crystal  space group  system  method  frequency below which heat is carried (50%) [cm-1]  frequency below which heat is carried (90%) [cm-1]
monoclinic ordered CuGaSe<sub>0.5</sub>S<sub>1.5</sub>  C2, monoclinic  temp. 600 K  r²SCAN  36  65
tetragonal CsMnF<sub>4</sub>  P4/n, tetragonal  temp. 300 K  r2SCAN+U  104  562
hexagonal Cr<sub>2</sub>GaC  P6<sub>3</sub>/mmc, hexagonal  temp. 300 K  r²SCAN  109  217
tetragonal Mg<sub>3</sub>MnTe<sub>4</sub>  P-4m2, tetragonal  temp. 300 K  r2SCAN+rVV10  29  66
monoclinic Ag<sub>2</sub>CdGeTe<sub>3</sub>Se  Cm, monoclinic  temp. 300 K  r2SCAN+rVV10  22  81
orthorhombic PbB<sub>4</sub>O<sub>7</sub>  Pmn2<sub>1</sub>, orthorhombic  temp. 600 K  r²SCAN  194  604
monoclinic Cr<sub>2</sub>VS<sub>4</sub>  C2/m, monoclinic  temp. 300 K  r²SCAN  80  164
tetragonal NbP<sub>2</sub>S<sub>8</sub>  P-4n2, tetragonal  temp. 600 K  r²SCAN  38  90
monoclinic YBiO<sub>3</sub>  C2/c, monoclinic  temp. 600 K  r²SCAN  47  229
SrLaCrO4  I4mm  at 300 K  r2SCAN+U  65  348
KTb2CuS4  Cmcm  at 600 K  r²SCAN  44  91
pyrochlore Yb<sub>2</sub>Ge<sub>2</sub>O<sub>7</sub>  -  temp. 600 K  r²SCAN  61  246
orthorhombic Nb<sub>3</sub>B<sub>4</sub>  Immm, orthorhombic  temp. 300 K  r²SCAN  160  215
orthorhombic MgB<sub>7</sub>  Imma, orthorhombic  temp. 600 K  r²SCAN  258  604
monoclinic ordered Sn<sub>0.75</sub>Ge<sub>0.25</sub>S  Pm, monoclinic  temp. 600 K  r2SCAN+rVV10  42  108
cubic Eu<sub>2</sub>Sn<sub>2</sub>O<sub>7</sub>  Fd-3m, cubic  temp. 600 K  r²SCAN  51  164